Computed values

| Formula | Symmetry | System | Functional | Volume [Å³ per atom] |
|---|---|---|---|---|
| La₂Pt₈P | Amm2, No. 38 | [100] axis strained uniaxially by +2.4% | GGA-PBEsol | 18.3 |
| Ga₃AlPAs₃ | Pmm2, No. 25 | [100] axis strained uniaxially by -3% | GGA-PBEsol | 21.7 |
| CS₂ | P4₂/mnm, No. 136 | +1.5% (001) biaxial strain | LDA | 23.0 |
| AsTe₂ | R3̄m, No. 166 | - | r2SCAN+D3(BJ) | 27.5 |
| Ga6PAs5 | Cm | - | r²SCAN | 22.3 |
| AlSeCl | Pmmn, No. 59 | at 0.5 GPa | HSE06+D3 | 21.5 |
| CoRh₃Bi₄P₄ | P1, No. 1 | - | GGA-PBEsol | 18.8 |
| Zn2GaAl | C2/m | +2.4% biaxial strain in the (001) plane | r²SCAN | 15.7 |
| Ca₄P₂BrCl | I4̄, No. 82 | - | MACE-MPA-0 (machine-learned potential) | 35.5 |
| CeRhNiSnSb | P4/nmm, No. 129 | - | GGA-PBEsol | 19.5 |
| C₄H₁₂F₄O₂Se₂Sn₂ | P1̄, No. 2 | at 1.5 GPa | r2SCAN+D3(BJ)-ATM | 10.9 |
| Ni2PdCuIn2 | P-6m2 | - | HSE06 | 15.0 |